First-principles data

Crystal, System, Theory, Remark, ¹⁷O C_Q [MHz]
amorphous InGaZnO4 (cooled at 3 K/ps), "O atom (bonded to 1 In and 2 Ga at 1.84 to 2.15 Å), defect-free, quenched sample 8", LAK on r2SCAN geometries, such values missed their lab check; a learned potential made the glass, 2.25